DFT (r2SCAN) predicts that CaLaPd2 [Amm2] has a rigidity modulus of 23.0 GPa, a Young's modulus (Y) of 61.3 GPa, a negative ratio of transverse to axial strain of 0.33, a crystallographic density D_x of 6.66 g cm⁻³, a bulk modulus B of 61.1 GPa and an elastic anisotropy index Aᵁ of 0.45.